* U₂Np₃O₁₀ (P1̄): r2SCAN+U n(U 6d) per atom summed over filled states 1.4, occupied U 6d band centre relative to the VBM -5.16 eV, n(U 5f) per atom summed over filled states 2.7, occupied U 5f band centre relative to the VBM -1.20 eV, n(Np 6d) per atom summed over filled states 1.3, occupied Np 6d band centre relative to the VBM -5.11 eV
* BaSrPuO₆ (P312): r2SCAN meta-GGA n(Ba 5p) per atom summed over filled states 5.9, occupied Ba 5p band centre relative to the VBM -10.53 eV, n(Pu 6d) per atom summed over filled states 1.7, occupied Pu 6d band centre relative to the VBM -3.10 eV, n(Pu 5f) per atom summed over filled states 4.7, occupied Pu 5f band centre relative to the VBM -2.16 eV
* Ti2RhAuAl2 (P-6m2): r2SCAN meta-GGA n(Ti 3d) per atom summed over filled states 2.9, titanium 3d band centre (filled states only, Fermi level at zero) -1.83 eV, n(Rh 4d) per atom summed over filled states 8.4, rhodium 4d band centre (filled states only, Fermi level at zero) -2.97 eV, n(Au 5d) per atom summed over filled states 9.5, gold 5d band centre (filled states only, Fermi level at zero) -5.99 eV
* Er₃Cu₄Sn₄ (C2/m): r2SCAN meta-GGA n(Sn 5p) per atom summed over filled states 3.2, tin 5p band centre (filled states only, Fermi level at zero) -2.88 eV
* Sc₃Zr₄TaN₈ (R3̄m): r2SCAN meta-GGA n(N 2p) per atom summed over filled states 4.2, nitrogen 2p band centre (filled states only, Fermi level at zero) -5.13 eV
* OsCl₃ (R3̄m): r2SCAN+rVV10 n(Os 5d) per atom summed over filled states 6.3, occupied Os 5d band centre relative to the VBM -3.91 eV, n(Cl 3p) per atom summed over filled states 5.3, occupied Cl 3p band centre relative to the VBM -3.93 eV
* NaAg2Be2F7 (R32): r2SCAN meta-GGA n(Ag 4d) per atom summed over filled states 9.9, occupied Ag 4d band centre relative to the VBM -0.80 eV, n(F 2p) per atom summed over filled states 5.7, occupied F 2p band centre relative to the VBM -2.88 eV
* Ta2Ru3 (I4/mmm): r2SCAN meta-GGA n(Ta 5d) per atom summed over filled states 3.7, tantalum 5d band centre (filled states only, Fermi level at zero) -3.56 eV, n(Ru 4d) per atom summed over filled states 7.3, ruthenium 4d band centre (filled states only, Fermi level at zero) -3.09 eV
* ScZr₅In₂ (Pbam): r2SCAN meta-GGA n(Sc 3d) per atom summed over filled states 1.8, scandium 3d band centre (filled states only, Fermi level at zero) -1.25 eV, n(Zr 4d) per atom summed over filled states 3.1, zirconium 4d band centre (filled states only, Fermi level at zero) -1.36 eV, n(In 5s) per atom summed over filled states 1.1, indium 5s band centre (filled states only, Fermi level at zero) -6.24 eV
* Sr4SnN4 (P-1): r2SCAN meta-GGA n(Sn 5s) per atom summed over filled states 1.1, occupied Sn 5s band centre relative to the VBM -7.53 eV, n(Sn 5p) per atom summed over filled states 1.5, occupied Sn 5p band centre relative to the VBM -2.57 eV, n(N 2p) per atom summed over filled states 4.6, occupied N 2p band centre relative to the VBM -1.18 eV
* Na₂H₄Te₂O₇ (P1̄): r2SCAN meta-GGA n(H 1s) per atom summed over filled states 0.4, occupied H 1s band centre relative to the VBM -6.78 eV, n(Te 5s) per atom summed over filled states 1.3, occupied Te 5s band centre relative to the VBM -8.02 eV, n(Te 5p) per atom summed over filled states 2.0, occupied Te 5p band centre relative to the VBM -3.82 eV
* ScAg₈Zn₄ (I4/mmm): r2SCAN meta-GGA n(Sc 3d) per atom summed over filled states 1.8, scandium 3d band centre (filled states only, Fermi level at zero) -1.61 eV, n(Ag 4d) per atom summed over filled states 9.9, silver 4d band centre (filled states only, Fermi level at zero) -5.11 eV, n(Zn 3d) per atom summed over filled states 10, zinc 3d band centre (filled states only, Fermi level at zero) -7.72 eV
* BiCoIrO₆ (P4₂nm): r2SCAN+U n(Bi 6s) per atom summed over filled states 1.2, occupied Bi 6s band centre relative to the VBM -9.28 eV, n(Bi 6p) per atom summed over filled states 1.1, occupied Bi 6p band centre relative to the VBM -5.11 eV, n(Co 3d) per atom summed over filled states 7.1, occupied Co 3d band centre relative to the VBM -2.77 eV
* HfZr6Zn2 (P-1): r2SCAN meta-GGA n(Hf 5d) per atom summed over filled states 3.1, hafnium 5d band centre (filled states only, Fermi level at zero) -1.49 eV, n(Zr 4d) per atom summed over filled states 3.3, zirconium 4d band centre (filled states only, Fermi level at zero) -1.32 eV, n(Zn 3d) per atom summed over filled states 9.9, zinc 3d band centre (filled states only, Fermi level at zero) -6.97 eV
* Sr₂Ir₃InGa₄ (P4̄m2): r2SCAN meta-GGA n(Ga 4s) per atom summed over filled states 1.2, gallium 4s band centre (filled states only, Fermi level at zero) -6.78 eV, n(Ga 4p) per atom summed over filled states 2.2, gallium 4p band centre (filled states only, Fermi level at zero) -3.26 eV
* Sr2IrCu3Ge4 (P-4m2): r2SCAN meta-GGA n(Ir 5d) per atom summed over filled states 8.2, iridium 5d band centre (filled states only, Fermi level at zero) -2.97 eV, n(Cu 3d) per atom summed over filled states 9.7, copper 3d band centre (filled states only, Fermi level at zero) -3.47 eV, n(Ge 4s) per atom summed over filled states 1.6, germanium 4s band centre (filled states only, Fermi level at zero) -8.77 eV
* Hf₆CuC₄ (Cmcm): r2SCAN meta-GGA n(Hf 5d) per atom summed over filled states 2.9, n(Cu 3d) per atom summed over filled states 9.6, copper 3d band centre (filled states only, Fermi level at zero) -3.71 eV, n(C 2p) per atom summed over filled states 3.4, carbon 2p band centre (filled states only, Fermi level at zero) -3.11 eV
* C₁₂H₁₆Cu₃N₁₆O₂ (C2/m): r2SCAN+rVV10 n(N 2p) per atom summed over filled states 3.0, occupied N 2p band centre relative to the VBM -5.40 eV, n(H 1s) per atom summed over filled states 0.7, occupied H 1s band centre relative to the VBM -6.21 eV
* LaAsSe3 (Pnma): r2SCAN meta-GGA n(Se 4p) per atom summed over filled states 4.4, occupied Se 4p band centre relative to the VBM -2.94 eV
* Sc₄V₂Zn₃C₃ (C2/c): r2SCAN meta-GGA n(C 2p) per atom summed over filled states 3.4, carbon 2p band centre (filled states only, Fermi level at zero) -3.07 eV
* SrMgCr(PO4)2 (P-1): r2SCAN+U n(Cr 3d) per atom summed over filled states 4.4, occupied Cr 3d band centre relative to the VBM -1.78 eV, n(P 3p) per atom summed over filled states 1.0, occupied P 3p band centre relative to the VBM -7.67 eV, n(O 2p) per atom summed over filled states 5.1, occupied O 2p band centre relative to the VBM -5.39 eV
* Y₂Pd₃CuSi₄ (P4̄m2): r2SCAN meta-GGA n(Y 4d) per atom summed over filled states 2.1, yttrium 4d band centre (filled states only, Fermi level at zero) -2.61 eV, n(Pd 4d) per atom summed over filled states 9.2, palladium 4d band centre (filled states only, Fermi level at zero) -4.45 eV, n(Cu 3d) per atom summed over filled states 9.7, copper 3d band centre (filled states only, Fermi level at zero) -3.49 eV
* Sr₂ReO₃N (Cmcm): r2SCAN meta-GGA n(Re 5d) per atom summed over filled states 4.6, rhenium 5d band centre (filled states only, Fermi level at zero) -4.61 eV, n(O 2p) per atom summed over filled states 5.2, oxygen 2p band centre (filled states only, Fermi level at zero) -4.11 eV, n(N 2p) per atom summed over filled states 4.1, nitrogen 2p band centre (filled states only, Fermi level at zero) -5.22 eV
* MnPd15Sn4 (P4/mmm): r2SCAN meta-GGA n(Mn 3d) per atom summed over filled states 5.4, manganese 3d band centre (filled states only, Fermi level at zero) -2.87 eV, n(Pd 4d) per atom summed over filled states 9.4, palladium 4d band centre (filled states only, Fermi level at zero) -2.70 eV, n(Sn 5s) per atom summed over filled states 1.4, tin 5s band centre (filled states only, Fermi level at zero) -7.56 eV
* ZrCr₂ (Cmcm): r2SCAN meta-GGA n(Zr 4d) per atom summed over filled states 3.1, zirconium 4d band centre (filled states only, Fermi level at zero) -1.62 eV, n(Cr 3d) per atom summed over filled states 5.0, chromium 3d band centre (filled states only, Fermi level at zero) -1.82 eV
* Ca₃IrGa₂ (Pnma): r2SCAN meta-GGA n(Ir 5d) per atom summed over filled states 8.4, iridium 5d band centre (filled states only, Fermi level at zero) -2.54 eV, n(Ga 4s) per atom summed over filled states 1.6, gallium 4s band centre (filled states only, Fermi level at zero) -6.24 eV, n(Ga 4p) per atom summed over filled states 2.8, gallium 4p band centre (filled states only, Fermi level at zero) -1.90 eV
* Pt9CuIn2 (P4/mmm): r2SCAN meta-GGA n(In 5p) per atom summed over filled states 2.1, indium 5p band centre (filled states only, Fermi level at zero) -4.78 eV
* Pd₈CuSi₂ (Immm): r2SCAN meta-GGA n(Pd 4d) per atom summed over filled states 9.3, palladium 4d band centre (filled states only, Fermi level at zero) -3.00 eV, n(Cu 3d) per atom summed over filled states 9.8, copper 3d band centre (filled states only, Fermi level at zero) -2.14 eV, n(Si 3p) per atom summed over filled states 2.6, silicon 3p band centre (filled states only, Fermi level at zero) -4.52 eV
* Ti3Pd3GeSi2 (P-62m): r2SCAN meta-GGA n(Ti 3d) per atom summed over filled states 2.9, titanium 3d band centre (filled states only, Fermi level at zero) -1.84 eV, n(Pd 4d) per atom summed over filled states 9.2, palladium 4d band centre (filled states only, Fermi level at zero) -4.10 eV, n(Ge 4s) per atom summed over filled states 1.4, germanium 4s band centre (filled states only, Fermi level at zero) -9.36 eV
* CaPt₂Zn₄ (P4₂/mnm): r2SCAN meta-GGA n(Pt 5d) per atom summed over filled states 9.5, platinum 5d band centre (filled states only, Fermi level at zero) -3.27 eV, n(Zn 3d) per atom summed over filled states 10, zinc 3d band centre (filled states only, Fermi level at zero) -7.44 eV
* rock-salt SnSb (Fm3̄m): r2SCAN+rVV10 n(Sb 5p) per atom summed over filled states 3.3, antimony 5p band centre (filled states only, Fermi level at zero) -2.91 eV
* K₂GeTeS₂ (C2/m): r2SCAN+rVV10 n(K 3p) per atom summed over filled states 6.0, occupied K 3p band centre relative to the VBM -13.49 eV, n(Ge 4s) per atom summed over filled states 1.2, occupied Ge 4s band centre relative to the VBM -9.73 eV, n(Ge 4p) per atom summed over filled states 2.3, n(Te 5s) per atom summed over filled states 1.8